At the HSE06 on r2SCAN geometries level, an O atom (bonded to 1 In, 1 Ga and 1 Zn at 1.85 to 2.04 Å) in InGaZnO4 (amorphous, low density, 4.75 g/cm³) (defect-free, quenched sample 4) (remark: such values missed their lab check; a learned potential made the glass) shows a NQCC C_Q for ¹⁷O of 3.34 MHz.